Simulation summary

wurtzite AlN (P63mc), C on N's site next to Si on Al's site, charge 0, atom: Al with 3 N at 1.90 to 1.91 Å and 1 C at 1.93 Å, 1.9 Å from the defect by r²SCAN => ground-state q_Bader(Al) 2.37 e, change in Al Bader charge relative to the perfect crystal -0.03 e
Cl-passivated Si(100)-2×1 with each dimer atom bonded to one Cl, GeCl4 adsorbed, in-plane cell area 1.18 nm² by rev-vdW-DF2//r2SCAN+rVV10 (remark: not checked against measurements) => ΔE_ads for the molecularly adsorbed state (negative = stable) -0.27 eV
adlayer of H atoms on Mo/Si-terminated t-MoSi2(110), slab cell with a surface area of 1.25 nm² by RPBE//rev-vdW-DF2 (remark: not checked against measurements) => E_f per adsorbate at 0.8 nm⁻² (average, referenced to H2(g)) -0.09 eV, E_f per adsorbate at 2.4 nm⁻² (average, referenced to H2(g)) -0.11 eV, E_f per adsorbate at 5.6 nm⁻² (average, referenced to H2(g)) -0.11 eV, E_f per adsorbate at 8.0 nm⁻² (average, referenced to H2(g)) -0.12 eV, E_f per adsorbate at 11.2 nm⁻² (average, referenced to H2(g)) -0.13 eV, E_f per adsorbate at 13.6 nm⁻² (average, referenced to H2(g)) -0.09 eV
gas-phase dissociative ionization e⁻ + SeEtCl → SeEt + Cl⁺ + 2 e⁻ by ωB97M-V//ωB97X-D3(BJ) (remark: not checked against measurements) => thermochemical threshold Eth(0 K) 15.66 eV
gas-phase dissociation GaMe(NCO) → GaMe + NCO by B2GP-PLYP-D3(BJ)//ωB97X-D3(BJ) (remark: not checked against measurements) => D_0 3.04 eV
Cu in place of one Si atom in the top plane of the Co/Si-terminated CoSi(100) surface by RPBE on rescaled rev-vdW-DF2 geometries (remark: the same calculation in rev-vdW-DF2 missed its lab check on pure metals; the clean slab may be magnetic) => formation energy of substitutional Cu on the Si site (referenced to the elemental solids) 1.56 eV
ordered Hf0.5Zr0.5O2 (No. 7), Fe substitutional on Hf (Fe_Hf), ordered alloy, lowest-energy configuration for each charge state by DD-r2SCAN (remark: the supercell may bias an open shell's anisotropy; not checked against measurements) => lowest principal value of the elastic dipole tensor for q = -1, EF = E_VBM (positive = expansive) -3.0 eV, intermediate principal component of the defect elastic dipole in charge state -1, Fermi energy at the valence-band maximum, positive for a defect that expands the host -2.3 eV, maximum eigenvalue of the elastic dipole tensor Pij for q = -1 and EF = E_VBM (positive = expansive) 1.9 eV
gas-phase dissociative electron attachment e⁻ + Htriaz → (CH3)2CHNN⁻ (as loosely held pieces) + NHiPr, parent molecule: 1,3-diisopropyltriazene by r2SCAN-D4//ωB97X-D3(BJ) (remark: not checked against measurements) => thermochemical threshold Eth(0 K) 1.23 eV
isolated neutral Se–Y atom pair, spin-polarized (unrestricted), lowest state found by scalar-relativistic r2SCAN => ⟨S²⟩ at 1.3 Å 3.76, ⟨S²⟩ at 1.4 Å 3.75, ⟨S²⟩ at 1.5 Å 3.76, ⟨S²⟩ at 1.6 Å 0.75, ⟨S²⟩ at 1.8 Å 0.75, ⟨S²⟩ at 2 Å 0.75
amorphous SiO2 with 4.1 OH/nm², reaction O-H* + Zr(NMe2)4 → O-Zr(NMe2)3* + HNMe2 (Zr(NMe2)4 = tetrakis(dimethylamido)zirconium) at a full inhibitor layer of bis(dimethylamino)dimethylsilane (bound by SiMe2(NMe2)2 + H* → SiC4H12N* + C2H7N; 2.1 per nm²), 1.45 nm² slab cell, gas phase at 10 Pa by transition-state theory on HSE06-D3(BJ)//r2SCAN+rVV10 (remark: not checked against measurements; one patch of a glass that a learned potential made; the slab has a lower form; with estimated vibrations) => log10 of the net rate per site in s⁻¹ at 150 °C, for this reaction in the absence of competing ones -5.0, log10 of the net rate per site in s⁻¹ at 250 °C, for this reaction in the absence of competing ones -5.1, log10 of the net rate per site in s⁻¹ at 350 °C, for this reaction in the absence of competing ones -5.0
reaction Rh(acac)3(g) + 18 HCOOH(g) → Rh(s) + 33 CO(g) + 39/2 H2(g) + 9 H2O(g), acac: acetylacetonate by r2SCAN+rVV10//rev-vdW-DF2 (remark: this method missed its lab check, putting depositions too far uphill) => ΔEel for the reaction 42.13 eV, reaction free energy at 200 °C with each gas at 1 bar 7.23 eV, reaction free energy at 300 °C with each gas at 1 bar 1.21 eV, reaction free energy at 400 °C with each gas at 1 bar -4.82 eV
YF3 surface with (010) orientation, reaction Y* + F* + CH3OH(g) → Y(OCH3)* + HF(g) at a top Y atom (originally bonded to 8 F), 1.66 nm² slab cell by ωB97M-V//r2SCAN+rVV10 (remark: not checked against measurements) => energy of reaction for ligand uptake 0.50 eV
low-density amorphous InGaZnO4 (5.53 g/cm³), Zn atom (bonded to 5 O; to 6 O without the defect; 2.47 Å from the defect) at an O vacancy (charge +2; the missing O was bonded to 1 In, 1 Ga and 2 Zn; nearest metals Ga at 2.4 Å, In at 2.5 Å, Zn at 2.5 Å, Zn at 2.8 Å and Ga at 3.2 Å) by r²SCAN (remark: such values missed their lab check; a learned potential made the glass) => zinc-67 quadrupolar coupling C_Q -36.9 MHz, quadrupolar asymmetry parameter ηQ 0.22
pristine (110) facet of W, ordered monolayer of the carboxylic acid C12H24O3 (R-COOH → RCOO* + ½ H2, R = 11-hydroxyundecyl), molecular coverage 4.72 nm⁻², 1 per periodic cell by optB88-vdW on rev-vdW-DF2 geometries (remark: not checked against measurements; noisy by about 0.05 eV) => work function of the bare surface 5.07 eV
Si-substituted Pbca ZrO2 (antipolar orthorhombic), Si/(all cations) = 6.25%, in-plane lattice fixed to the polar phase's (001) plane at -2% biaxial strain, most stable orientation of this phase, one Zr30Si2O64 special quasirandom structure by GGA-PBEsol (remark: not checked against measurements) => smallest pseudocubic lattice constant 4.938 Å, intermediate axis length of the pseudocubic unit cell 5.103 Å, longest pseudocubic lattice parameter 5.184 Å
oxygen vacancy in TaN(001)/amorphous HfO2/TaN(001) capacitor stack with 4.8 nm⁻² of additional oxygen, in a-HfO2, 4.1 Å from the outermost atomic plane of the electrode at interface 1, coordinated by 3 Hf, 8.0×10¹³ cm⁻² by HSE06 (remark: one site in one model; includes a wider rearrangement of the stack; not checked against measurements) => E_f(EF,electrode) relative to molecular O2 5.45 eV, oxygen scavenging energy of this site, with the O filling an existing N vacancy of the electrode (negative = favorable) 3.91 eV, energy cost of taking O from this site to the nearer interface (negative = energy gain) 2.25 eV
isolated neutral Ti–In atom pair, lowest-energy state found, with respect to the isolated atoms by scalar-relativistic ωB97M-V (remark: not checked against measurements) => V(r = 2 Å) 2.767 eV, V(r = 2.2 Å) 0.772 eV, V(r = 2.4 Å) -0.094 eV
adsorbate-free anatase TiO2(101), reaction Ti(HCOO)2* + HCOOH(g) → Ti(HCOO)3* + H* (on O) at a top Ti atom (originally bonded to 5 O), 1.55 nm² slab cell by rev-vdW-DF2//r2SCAN+rVV10 (remark: not checked against measurements; a state may be metastable) => energy of reaction for ligand uptake -0.61 eV
zinc-blende Ge0.5Si0.5, Ta substitutional on Si (Ta_Si) by DD-RSH-CAM => most positive stable charge state 1 e, lowest thermodynamically stable charge state -1 e
gaseous Ga(C5Me5)Me⁺, singlet, cation of: methyl(pentamethylcyclopentadienyl)gallium by ωB97X-D3(BJ) => ZPE 7.102 eV
the reaction CCH2CH2CO* + O* → CCHCH2CO* + OH* on Ru(0001) by optB88-vdW//rev-vdW-DF2 (remark: the same calculation in rev-vdW-DF2 missed its lab check) => Ea relative to separately adsorbed reactants 1.67 eV
(30-32)[1-210] symmetric tilt grain boundary in AlB2-type TiB2 by r²SCAN => minimum B-B distance 1.68 Å, shortest boron-titanium distance 2.25 Å, minimum Ti-Ti distance 2.66 Å
reaction cyclo[CH(SiH)CHCHCHCH]* → (Cp)* + SiH* on Si-terminated CoSi2(111) by rev-vdW-DF2 (remark: not checked against measurements) => ΔE_rxn (species adsorbed separately) -0.03 eV
clean (110) surface of molybdenum, reaction SiMe(NMe2)3 → SiMe(NMe2)2* + NMe2* (SiMe(NMe2)3 = tris(dimethylamino)(methyl)silane), 1.12 nm² slab cell, gas phase at 10 Pa by transition-state theory on optB88-vdW//r2SCAN+rVV10 (remark: r2SCAN+rVV10 missed its lab check on sticking probabilities; the saddle may be that of another motion) => log10 of the net rate per site in s⁻¹ at 150 °C, for this reaction in the absence of competing ones 4.3, log10 of the net rate per site in s⁻¹ at 250 °C, for this reaction in the absence of competing ones 4.2, log10 of the net rate per site in s⁻¹ at 350 °C, for this reaction in the absence of competing ones 4.2, log10 of the net rate per site in s⁻¹ at 450 °C, for this reaction in the absence of competing ones 4.0